First-principles data

Rh2Pt2Au (I4/mmm) was studied in DFT-r2SCAN, where its formation enthalpy equals 0.0 eV/atom.
Zr2Be2I (P-6m2) was studied in DFT-PBE, where its formation enthalpy equals -0.3 eV/atom.
YCo3 (R-3m) was studied in DFT-PBE, where its formation enthalpy equals -0.2 eV/atom.
Within DFT-r2SCAN, CaIrSi3 (I4mm) is found to have a formation enthalpy of -0.7 eV/atom.
Nb2Se (P4/nmm) was studied in optB86b-vdW, where its formation enthalpy equals -0.5 eV/atom.
LaSbSe (P4/nmm) was studied in r2SCAN+rVV10, where its formation enthalpy equals -1.8 eV/atom.
GaTeI (Pmn2_1) was studied in rev-vdW-DF2, where its formation enthalpy equals -0.4 eV/atom.
TbAcNi2Si4 (Amm2) was studied in DFT-r2SCAN, where its formation enthalpy equals -0.8 eV/atom.
Within DFT-PBE, B2 HfPt (Pm-3m) is found to have a formation enthalpy of -0.9 eV/atom. As measured, HfPt (phase not stated) has a formation enthalpy of -226.7 kJ/mol (crystal structure not reported).
Within DFT-r2SCAN, RbCdHfF7 (Cmcm) is found to have a formation enthalpy of -3.5 eV/atom.
Within r2SCAN+rVV10, LiNbO3-type ZnSnO3 (R3c) is found to have a formation enthalpy of -1.8 eV/atom.
Within DFT-r2SCAN, La4CO4 (R-3m) is found to have a formation enthalpy of -2.8 eV/atom.
Within DFT-r2SCAN, Os2TiSi (Fm-3m) is found to have a formation enthalpy of -0.7 eV/atom.
Within DFT-r2SCAN, LuMn2Si2 (I4/mmm) is found to have a formation enthalpy of -0.6 eV/atom.
Within DFT-r2SCAN, GaAl2B3 (P-3m1) is found to have a formation enthalpy of 0.0 eV/atom.
Within r2SCAN+U, Sr4CoNbO8 (Cmmm) is found to have a formation enthalpy of -2.9 eV/atom.
Within DFT-r2SCAN, ScIr3B (Pm-3m) is found to have a formation enthalpy of -0.7 eV/atom.
KYTiO4 (Pnma) was studied in DFT-r2SCAN, where its formation enthalpy equals -3.2 eV/atom.
Within DFT-r2SCAN, LaTh3CN3 (Pm-3m) is found to have a formation enthalpy of -1.4 eV/atom.
Within DFT-r2SCAN, Nb2SnSb3 (Cm) is found to have a formation enthalpy of -0.2 eV/atom.
ThHfSi (I4/mmm) was studied in DFT-r2SCAN, where its formation enthalpy equals -0.6 eV/atom.
LiSi2As3 (Cc) was studied in DFT-r2SCAN, where its formation enthalpy equals -0.3 eV/atom.
Within DFT-r2SCAN, BaZnSiO4 (P6_3) is found to have a formation enthalpy of -2.8 eV/atom.
Within DFT-r2SCAN, Fe2AlB2 MAB phase is found to have a formation enthalpy of -0.3 eV/atom.